crystal  space group  system  functional  remark  result
Au₂ZnSnS₃Se  P1  -  PET-MAD-S 1.6 (machine-learned potential)  -  volume 24 Å³/atom
LuRhH6  R-3m  on the lattice of LaRhH6  DFT (PBEsol)  doubtful  lowest optical phonon at the zone centre (negative if imaginary) -202.7 cm⁻¹
La4Pt4IBr3  Cm  -  r2SCAN+D3(BJ)  -  volume 30 Å³/atom
IrPSe  P2₁3  -  mBJ  -  hole mass (harmonic mean over directions) 0.548 m_e